Calculated properties

According to PET-MAD-S 1.6+D3(BJ) (machine-learned potential), TiSn2C3 (space group P63mc) (remark: without LO-TO splitting) has a top zone-centre optical mode of 707 cm^-1.
According to MACE-MPA-0 (machine-learned potential), In3Al2P2As3 (space group Imm2) (shear strain of +4.5% between the [100] and [001] directions) has a strain-induced change in total energy of 6.626 meV atom⁻¹ and a shear stress τ of 1.826 GPa.
At the PBEsol level, Mg4HgSTe4 (space group R3m) (remark: without LO-TO splitting) shows a top zone-centre optical mode of 354 cm^-1.
According to r2SCAN, Sr2Sb2O2S3 (space group C2/m) has a lowest optical phonon frequency at Γ (imaginary shown as negative) of -71.72 cm^-1, a direction-averaged optical dielectric constant of 7.853 and an orientationally averaged refractive index in the long-wavelength limit of 2.802.
According to MACE-MPA-0 (machine-learned potential), CaPtPb2O6 (space group Cmmm) ([100] axis strained uniaxially by +4.5%) has a lowest optical phonon frequency at Γ (imaginary shown as negative) of 49.68 cm^-1.
At the r2SCAN+D3(BJ) level, ordered MgBr0.5I1.5 (space group Pm) ([010] axis strained uniaxially by +3%) shows a calculated energy gap of 4.1 eV.
At the PBEsol level, TiB2 (space group I41/amd) shows an E_f of -1.1 eV/atom. Experimentally, TiB2 (P6/mmm) has a formation enthalpy of -72 kcal/mol (298 K).
At the PBEsol level, OsPt5 (space group Cmmm) shows an elastic Debye temperature θ_D of 309.1 K.
At the HSE12 level, AuAg (space group Pmma) shows a calculated energy gap of 0.0 eV.
According to LDA, InGaPSb (space group Pmm2) has an E_f of -0.1 eV/atom.
According to CHGNet 0.3.0 (machine-learned potential), Al4AsS3 (space group I4/mmm) (+3.6% uniaxial strain along [001]) has a V/N of 19 A^3/atom.
According to HSE06, NaLi2Se8S (space group Imm2) has a DOS near E_F (about ±0.4 eV) of 0.236 states/eV per atom.
According to r2SCAN, VCu (space group Pm-3m) has an E_f of 0.3 eV/atom.
According to rVV10, TiMoS4 (space group R3m) has an incompressibility of 52 GPa.
At the PET-OMAD-S (machine-learned potential) level, CsLiPtF6 (space group P312) (remark: without LO-TO splitting) shows a top zone-centre optical mode of 574 cm^-1.
At the evGW0@r2SCAN level, BiTeBr (space group P21/m) shows a calculated smallest valence-to-conduction band gap at the same k-point of 2.326 eV. Experiment gives BiTeBr (P3m1) a smallest direct gap of 0.5 eV (295 K, absorption edge).
At the HSE06+D3(BJ) level, TiTe2 (space group P63mc) ((0001) in-plane biaxial strain of +1.5%) shows a DOS near E_F (about ±0.2 eV) of 0.338 states/eV per atom, a strain-induced change in total energy of 2.954 meV atom⁻¹ and a mean in-plane stress (negative in compression) of 1.248 GPa.
According to HSE06, B20 RuSi ([110] axis strained uniaxially by +1%) (remark: without LO-TO splitting) has a top zone-centre optical mode of 460 cm^-1.
According to SevenNet-0 (machine-learned potential), Mg2CdZnO4 (space group P-42m) has a lowest optical phonon frequency at Γ (imaginary shown as negative) of 109.3 cm^-1.
At the r2SCAN level, CaZr2Ni2 (space group I4/mmm) shows a DOS near E_F (about ±0.2 eV) of 0.451 states/eV per atom.
At the HSE06 level, HfZrSn2Se8 (space group I-4m2) shows a V/N of 27 A^3/atom.
At the LDA level, MgYAlGe2 (space group P3m1) shows a DOS near E_F (about ±0.2 eV) of 0.172 states/eV per atom.
At the LDA level, ZrCu2Ge (space group Fm-3m) shows an E_f of -0.2 eV/atom.
At the r2SCAN level, Cd3SnSe4 (space group I-42m) ([100] axis strained uniaxially by +2%) shows a strain-induced change in total energy of 0.655 meV atom⁻¹ and a stress along the uniaxial loading direction (positive for tension) of 0.352 GPa.
According to HSE06+D3(BJ), POF (space group P21) has a calculated smallest valence-to-conduction band gap at the same k-point of 5.386 eV.
According to r2SCAN, ScSO (space group Cm) has a direction-averaged optical dielectric constant of 6.359 and an orientationally averaged refractive index in the long-wavelength limit of 2.522.
According to PBEsol, CrNi4 (space group I4/m) has an E_f of 0.0 eV/atom.
At the PET-MAD-S 1.6 (machine-learned potential) level, TiMo5IrAg (space group Pmm2) shows an incompressibility of 191 GPa.
According to r2SCAN, Al2WO6 (space group P-31m) ((0001) in-plane biaxial strain of -2.4%) has a calculated energy gap of 3.1 eV.
At the BEEF-vdW level, Zr2TaSe4Te2 (space group P3m1) shows a DOS near E_F (about ±0.2 eV) of 0.417 states/eV per atom.
According to HSE03, Nb5Mn (space group P4/mmm) has a V/N of 17 A^3/atom.
According to r2SCAN-L, β1-Ni3Si ([110] axis strained uniaxially by +1%) has a V/N of 11 A^3/atom.